First-principles data

compound; space group; functional; result
adamite-type zinc hydroxyphosphate; -; DFT-r2SCAN; "number of electrons in occupied 3d states per Zn atom 10; Zn 3d-band center vs. VBM (occupied states) -4.24 eV; number of electrons in occupied 1s states per H atom 0.3; H 1s-band center vs. VBM (occupied states) -6.22 eV; number of electrons in occupied 3p states per P atom 1.0; P 3p-band center vs. VBM (occupied states) -5.62 eV"
tetragonal FeRu3Al4; I4/mmm; DFT-r2SCAN; "number of electrons in occupied 3d states per Fe atom 6.7; mean energy of the filled iron 3d states measured from the Fermi level -2.76 eV; number of electrons in occupied 4d states per Ru atom 7.7; mean energy of the filled ruthenium 4d states measured from the Fermi level -2.32 eV; number of electrons in occupied 3p states per Al atom 2.1; mean energy of the filled aluminum 3p states measured from the Fermi level -3.94 eV"
monoclinic TiGe2O6; C2/c; DFT-r2SCAN; "number of electrons in occupied 2p states per O atom 5.0; O 2p-band center vs. VBM (occupied states) -2.12 eV"
monoclinic Y2TiVO6; P2_1/c; r²SCAN+U; "number of electrons in occupied 2p states per O atom 5.0; O 2p-band center vs. VBM (occupied states) -4.96 eV"
TaNiZn; P-62m; DFT-r2SCAN; "number of electrons in occupied 5d states per Ta atom 4.4; mean energy of the filled tantalum 5d states measured from the Fermi level -2.65 eV; number of electrons in occupied 3d states per Ni atom 8.8; mean energy of the filled nickel 3d states measured from the Fermi level -2.42 eV; number of electrons in occupied 3d states per Zn atom 9.9; mean energy of the filled zinc 3d states measured from the Fermi level -7.57 eV"
monoclinic Rb2Zn3F8; C2/m; DFT-r2SCAN; "number of electrons in occupied 4p states per Rb atom 6.0; Rb 4p-band center vs. VBM (occupied states) -7.75 eV; number of electrons in occupied 3d states per Zn atom 10; Zn 3d-band center vs. VBM (occupied states) -2.95 eV; number of electrons in occupied 2p states per F atom 5.8; F 2p-band center vs. VBM (occupied states) -2.39 eV"
orthorhombic CuTa2Se5; Cmcm; r²SCAN+rVV10; "number of electrons in occupied 3d states per Cu atom 9.6; mean energy of the filled copper 3d states measured from the Fermi level -3.92 eV; number of electrons in occupied 5d states per Ta atom 3.8; number of electrons in occupied 4p states per Se atom 4.4; mean energy of the filled selenium 4p states measured from the Fermi level -3.84 eV"
Ba2Zn3Ge; Fmmm; DFT-r2SCAN; "number of electrons in occupied 4p states per Ge atom 4.3; mean energy of the filled germanium 4p states measured from the Fermi level -1.85 eV"